Simulation summary

Fe3 Mn1 Si4 in R3 was studied in r²SCAN, where its largest atomic magnetic moment equals 2.23 μB, its magnetisation μ$_{0M}$ equals 0.68 T, its magnitude of the spin polarisation P at the Fermi energy equals 80 % and its energy of the lowest non-ferromagnetic order relative to the ferromagnetic state equals 12 meV per magnetic atom.
Within HSE06, Al3 Ca1 O16 Si5 Tl1 in P$\bar{1}$ is found to have a calculated energy band gap of 5.80 eV.